{"compound": "HfNb2Mo8", "space_group": "C2/m", "method": "DFT-HSE06", "computed band gap [eV]": 0.00}
{"compound": "Mg2CdN2(110) surface", "space_group": "I4/mmm, no. 139", "system": "4.4 Å film", "method": "HSE03", "computed band gap [eV]": 1.26}
{"compound": "Li4SrAs2(11-20) surface", "space_group": "R-3m, no. 166", "system": "6.6 Å film", "method": "DFT-HSE06", "computed band gap [eV]": 1.12}
{"compound": "Mg2Zn3S3Te2", "space_group": "R3m", "system": "(11-20) surface, 4.1 Å film", "method": "HSEsol", "computed band gap [eV]": 3.86}
{"compound": "Ba4Au2S4BrCl", "space_group": "P2/m, no. 10", "method": "DFT-HSE06", "remark": "doubtful: the cells may differ in a second way, such as a distortion that only some of them made, so their differences needn't come from the stated change", "computed band gap [eV]": 3.12}
{"compound": "FrAgSnCl5F", "space_group": "P1, no. 1", "method": "r²SCAN+SOC", "computed band gap [eV]": 2.49}
{"compound": "Mo2RuTe4(010) surface", "space_group": "P-1, no. 2", "system": "13.9 Å film", "method": "DFT-PBEsol", "computed band gap [eV]": 0.28}
{"compound": "Ba4Cd2AsP3", "space_group": "Cm, no. 8", "method": "DFT-HSE06", "computed band gap [eV]": 1.39}
{"compound": "CsBeF3(001) surface", "space_group": "P212121, no. 19", "system": "6.5 Å film", "method": "DFT-r2SCAN", "computed band gap [eV]": 7.18}
{"compound": "KCO2H(100) surface", "space_group": "Cmcm, no. 63", "system": "11.7 Å film", "method": "DFT (LDA)", "computed band gap [eV]": 3.66}
{"compound": "NpH2 (neptunium dihydride)", "space_group": "Fm-3m, no. 225", "system": "(111)-oriented surface, 5.9 Å film", "method": "rVV10", "remark": "not the ground state", "computed band gap [eV]": 0.00}
{"compound": "Y3CBi", "space_group": "P4/mbm, no. 127", "method": "SG4", "computed band gap [eV]": 0.00}
{"compound": "Sc4PdNi3(10-10) surface", "space_group": "R-3m, no. 166", "system": "5.2 Å film", "method": "DFT-HSE06", "computed band gap [eV]": 0.00}
{"compound": "Na2AuCoO4", "space_group": "Amm2", "system": "(010) surface, 3.6 Å film", "method": "HISS", "remark": "not the ground state", "computed band gap [eV]": 4.40}
{"compound": "Sn3O4 (tritin tetroxide)", "space_group": "Pbam, no. 55", "method": "DFT-r2SCAN", "computed band gap [eV]": 1.24, "measured": "Sn3O4 (phase not stated): optical gap 2.73 eV (microwave-hydrothermal flower-like microspheres)"}
{"compound": "SrNi2Si2(101) surface", "space_group": "I4/mmm, no. 139", "system": "11.2 Å film", "method": "rMS-RPBEl", "computed band gap [eV]": 0.00}
{"compound": "AlB2NSb2", "space_group": "Cm, no. 8", "method": "DFT-HSE06", "computed band gap [eV]": 0.00}
{"compound": "Cs2NbSeCl5(100) surface", "space_group": "I4mm, no. 107", "system": "14.6 Å film", "method": "DFT-HSE06", "computed band gap [eV]": 2.77}
{"compound": "Pd3In(0001) surface", "space_group": "P63/mmc, no. 194", "system": "20.4 Å film", "method": "DFT-HSE06", "computed band gap [eV]": 0.00}
{"compound": "MgSc3Ru2", "space_group": "P4/mmm", "method": "HISS", "computed band gap [eV]": 0.00}
{"compound": "CsCl-type RhIn", "space_group": "Pm-3m, no. 221", "method": "LAK", "computed band gap [eV]": 0.00}
{"compound": "MgRhZn", "space_group": "I4/mmm, no. 139", "method": "PBEsol+DMFT", "computed band gap [eV]": 0.00}
{"compound": "BaSrNCl(11-20) surface", "space_group": "R3m, no. 160", "system": "15.7 Å film", "method": "TASK", "remark": "doubtful: the result may have an error that comes from the set-up or the analysis", "computed band gap [eV]": 1.66}
{"compound": "Sc2Ag2SnS6", "space_group": "C2/m, no. 12", "method": "DFT-HSE06", "computed band gap [eV]": 1.51}
{"compound": "Ta4WRu", "system": "thin (110)-oriented layer, about 9 Å thick, with Fe for the outermost Ru", "method": "DFT-HSE06", "computed band gap [eV]": 0.00}
{"compound": "TiB", "space_group": "Pnma", "system": "(110) surface, 5.4 Å film", "method": "DFT-r2SCAN", "computed band gap [eV]": 0.00, "measured": "bulk TiB (Pnma): band gap 0 eV (a metal, no gap)"}
{"compound": "Fe5Ir", "space_group": "Cmmm", "system": "(010) surface, 4.3 Å film", "method": "DFT-HSE06", "computed band gap [eV]": 0.00}
{"compound": "Al4B4P2Sb5As", "space_group": "P1, no. 1", "method": "DFT-PBEsol", "remark": "doubtful: it relaxed to a cell whose proportions differ from the given one's by over 8%", "computed band gap [eV]": 0.00}
{"compound": "Fe3Co2Ni2", "space_group": "R3m", "system": "(11-20) surface, 3.7 Å film", "method": "DFT-PBEsol", "computed band gap [eV]": 0.00}
{"compound": "CsKTeSe", "space_group": "P3m1, no. 156", "method": "DD-RSH-CAM", "computed band gap [eV]": 2.41}
{"compound": "LaCuS2", "space_group": "R-3m", "method": "DFT-HSE06", "computed band gap [eV]": 3.35}
{"compound": "AlInB4N2Sb4", "space_group": "Cm", "method": "HISS", "computed band gap [eV]": 0.00}